- Hf2SiGeO8 (space group I-4m2): TPSS E_form -2.93 eV atom⁻¹
- Sr2GaSiN (space group P21/m): r2SCAN meta-GGA E_form -0.74 eV atom⁻¹
- Sc2TiVO6 (space group R3): GGA-PBEsol (remark: not the ground state) E_form -3.12 eV atom⁻¹
- V2Sn2S7Se (space group P3m1): rVV10 E_form -0.63 eV atom⁻¹
- Au2InSn4 (space group R-3m): optB88-vdW (remark: doubtful: it includes the strain energy of another functional's geometry) E_form -0.07 eV atom⁻¹
- Cd5MgSTe5 (space group Pmm2): GGA-PBEsol E_form -0.48 eV atom⁻¹
- NaBeBi (space group P4/nmm): r2SCAN meta-GGA E_form -0.09 eV atom⁻¹
- WSn3S6Se2 (space group Pm): r²SCAN+rVV10 (remark: doubtful: it includes the strain energy of another functional's geometry) E_form -0.51 eV atom⁻¹
- Hf2Ir2Zn (space group P4/mbm): SCAN (remark: doubtful: it includes the strain energy of another functional's geometry) E_form -0.78 eV atom⁻¹
- BaAgNiAl5 (space group C2/m): r2SCAN meta-GGA E_form -0.34 eV atom⁻¹
- HfTiTe4 (space group Imma): r²SCAN+D3(BJ) E_form -0.87 eV atom⁻¹
- FePtPdNi (space group P2/m): r²SCAN+rVV10 (remark: doubtful: it includes the strain energy of another functional's geometry) E_form -0.12 eV atom⁻¹